We ran r²SCAN+rVV10//rev-vdW-DF2 on the reaction CHNH2* → CHNH* + H* on Co/Si-terminated CoSi2(110) (remark: not checked against measurements) and found that its surface reaction energy ΔE, each adsorbate in its own cell is -0.11 eV. We ran ωB97M-V//r²SCAN+rVV10 on the etch step *Sr + *OH + HF(g) → *Sr-F + H2O(g) (HF turning OH into H2O, with its F going to Sr; once the site has reacted with 1 HF) on bare tetragonal SrTiO3(001), SrO-ended (1.21 nm² cell) (remark: not checked against measurements) and found that its E_ads before reaction (negative = bound) is -1.13 eV, its reaction energy ΔE = E(separated products) − E(separated reactants) is -0.40 eV, its ΔE from separated reactants to adsorbed products, prior to desorption is -1.41 eV and its energy of the desorbed gaseous product relative to its adsorbed state is 1.01 eV. When the gas-phase dissociative ionization e⁻ + Mo(iPrCp) → Mo⁺ + iPrCp + 2 e⁻ is calculated with ωB97M-V//ωB97X-D3(BJ) (remark: not checked against measurements), the minimum energy thermochemically required for the reaction at 0 K is 9.20 eV. When C (Fd3̄m) (uniaxial deformation normal to the (100) planes, Poisson effect suppressed) is calculated with r²SCAN, the elastic strain energy per atom under a tensile strain of 18% is 538.2 meV/atom, the elastic strain energy per atom under a tensile strain of 21% is 712.5 meV/atom, the elastic strain energy per atom under a tensile strain of 24% is 904.8 meV/atom, the elastic strain energy per atom under a tensile strain of 27% is 1113.1 meV/atom and the elastic strain energy per atom under a tensile strain of 30% is 1335.1 meV/atom. We ran transition-state theory on ωB97M-V//r²SCAN+rVV10 on the reaction O-H* + Si2Cl6 → O-SiCl3* + SiHCl3 on methylated amorphous SiO₂ with 2.8 × 10¹⁴ Si-CH₃/cm² and 1.4 × 10¹⁴ OH/cm² (SiOCH model) (10 Pa gas pressure, 1.45 nm² cell) (remark: r2SCAN+rVV10 missed its lab check on sticking probabilities; one patch of a glass that a learned potential made; the slab may have a lower form; with estimated vibrations) and found that its base-10 logarithm of the per-site net rate in s⁻¹ at 150 °C, assuming no competing reactions is -14.1, its base-10 logarithm of the per-site net rate in s⁻¹ at 250 °C, assuming no competing reactions is -11.8, its base-10 logarithm of the per-site net rate in s⁻¹ at 350 °C, assuming no competing reactions is -10.2 and its base-10 logarithm of the per-site net rate in s⁻¹ at 450 °C, assuming no competing reactions is -9.0. We ran harmonic transition-state theory on optB88-vdW//rev-vdW-DF2 on the reaction Ti(CH3)2(Cp)* → Ti(CH3)2* + (Cp)* on Si-terminated C49-TiSi2(021) (axes a < c < b) (remark: the same calculation in rev-vdW-DF2 missed its lab check on barriers) and found that its log10(k1/s⁻¹), forward step, T = 200 °C is -2.9, its log10(k1/s⁻¹), forward step, T = 300 °C is 0.1 and its log10(k1/s⁻¹), forward step, T = 400 °C is 2.2. When MoF₆(a) + H(a) → MoF₅(a) + HF(a) on Mo₅Si₃(110) (Si-terminated) is calculated with RPBE//rev-vdW-DF2 (remark: a much lower path may exist; DFT didn't follow the whole path), the barrier height from the separately adsorbed reactants is 2.02 eV. We ran r²SCAN+rVV10 on the band of the rock of CH3 bonded to Si (the highest in wavenumber of 3 such; 3 modes per cell) at the reacting site after the step O-H* + SiMe3(NMe2) → O-SiMe3* + HNMe2 on hydroxylated m-HfO₂(1̄11) with 2.3 terminal and 2.3 bridging OH groups per nm² (simulation cell of 1.3 nm²) (remark: such values missed their lab check in r2SCAN+rVV10; the product may have lower forms) and found that its position of the band's lowest-lying mode in the harmonic approximation is 833 cm-1 and its highest harmonic frequency in the band is 849 cm-1. We ran PBEsol ΔSCF on r²SCAN+rVV10 geometries on a Cl atom (bonded to 3 W of the surface; one of 2 alike) of the adsorbed product of the step MoCl4* → MoCl3* + Cl* (earlier: MoCl5 dissociates at its bond to Cl) on adsorbate-free W(110) (coverage = 0.88/nm2) (remark: not checked against measurements; the product may have lower forms) and found that its BE(Cl 2p3/2) + Φ(adsorbate-free surface) − BE(Cl 2p3/2, Cl bonded to H in HCl gas) is -2.92 eV. We ran HISS on interstitial O in a-InGaZnO₄ cooled at a rate of 270 K ps⁻¹ (at a site where it rests at charge 0 as a peroxide ion, with O bonded to Ga at 2.05 Å, and O bonded to Zn at 1.98 Å, In at 2.28 Å, In at 2.29 Å, Fermi level at the conduction band minimum, against ½O2) (remark: a learned potential made the glass; not checked against measurements, and a related check on crystals missed; one site in one model) and found that its formation energy in charge state 0 is 1.46 eV. When an O atom (bonded to 2 In and 2 Zn; 2.93 Å from the defect) at interstitial H (charge +1; as a hydroxyl; nearest metals In at 2.5 Å, In at 2.7 Å, In at 2.8 Å, Zn at 2.8 Å and In at 2.9 Å) in non-crystalline In–Ga–Zn oxide with [In]:[Ga]:[Zn] = 2:1:2 is calculated with r²SCAN (remark: such values missed their lab check; a learned potential made the glass; includes a lasting rearrangement of the glass; the sign means little, as η is near 1), the nuclear quadrupole coupling constant C_Q of ¹⁷O is 3.18 MHz and the asymmetry parameter of the nuclear quadrupole interaction is 0.99. We ran rev-vdW-DF2 on the elementary step acacH* → acac* + H* on the (110) surface of molybdenum (Hacac: acetylacetone (enol), acac: acetylacetonate) (remark: not checked against measurements) and found that its surface reaction energy ΔE, each adsorbate in its own cell is -1.23 eV.